Computed values

We ran B2GP-PLYP-D3(BJ)//ωB97X-D3(BJ) on the gas-phase dissociative ionization e⁻ + TiCl2(NEtMe) → TiCl(NEtMe)⁺ + Cl + 2 e⁻ (remark: not checked against measurements) and found that its thermochemical threshold energy at 0 K is 11.16 eV.
We ran PBE0-D3(BJ)//ωB97X-D3(BJ) on the gas-phase dissociative electron attachment e⁻ + AlMe2(vinyl) → AlMe2⁻ + C2H3 (remark: not checked against measurements) and found that its thermochemical threshold energy at 0 K is 2.97 eV.
When the F⁻ + VOF⁺ ion-pair channel of gas-phase VOF₂ under electron impact is calculated with CCSD(T)//ωB97X-D3(BJ) (remark: not checked against measurements; some of this molecule's thresholds have a large triples correction), the thermochemical threshold energy at 0 K is 11.12 eV.
When the H⁻ + SiH₃CH₂CH₂SiH₂⁺ ion-pair channel of gas-phase (CH₂SiH₃)₂ under electron impact (parent molecule: 1,4-disilabutane) is calculated with CCSD(T)//ωB97X-D3(BJ) (remark: not checked against measurements), the thermochemical threshold energy at 0 K is 9.48 eV.